Calculated properties

Calculations on tetragonal GeNi₂Pt₆Si₇Sr₄ (I-42m, #121) with MACE-MPA-0 (machine-learned potential) yield a ΔEf of -0.82 eV atom⁻¹.
With DFT-PBEsol, we obtain for a neutral uranium vacancy defect (Vac_U) in monoclinic Cl₄Cs₂O₂U (C2/m, #12) (simulation box of 36 atoms) an average outward displacement of the defect's nearest neighbors of -1.522 Å and a largest displacement magnitude among host-lattice atoms of 1.617 Å.
With vdW-DF3-opt1, we obtain for a neutral nitrogen interstitial (Nᵢ) in tetragonal AsIrOY (P4/nmm, #129) (simulation box of 32 atoms) a density of electronic states g(E) within roughly 0.4 eV on either side of the Fermi level of 0.224 states/eV per atom.
Calculations on a tantalum-on-zirconium substitution (Ta_Zr) in a sheet of Se₂Te₂TiZr (1 of 12 replaced) with BEEF-vdW (remark: doubtful) yield a total spin moment per cell of 1.043 μB and a largest on-site spin moment of 0.139 μB.
Calculations on triclinic Ag₅In₄ (P-1, #2) with DFT-HSE06 yield a theoretical Eg of 0.00 eV.
Calculations on the hexagonal Al₂Sc(11-20) surface (P6/mmm, #191) (11.1 Å thick film) with DFT (LDA) yield a work function of 4.12 eV.
With SOGGA11, we obtain for CaMgTe2Mo2O12 (P-4) an optical absorption threshold at 10 per micron of 3.285 eV, a reflectance at 589 nm of 16.14 %, an index of refraction n for 589 nm light of 2.343, an optical extinction coefficient at a wavelength of 589 nm of 0.000, an index of refraction n for 193 nm light of 2.404 and an optical extinction coefficient at a wavelength of 193 nm of 1.005.
With DFT-r2SCAN, we obtain for a neutral Pd-on-Hf antisite (next to 6 Hf, 4 Pd and 5 Si) in Hf3PdNiSi3 (Amm2) (48-atom cell, from the pure elements) a defect formation enthalpy ΔHf of 1.52 eV.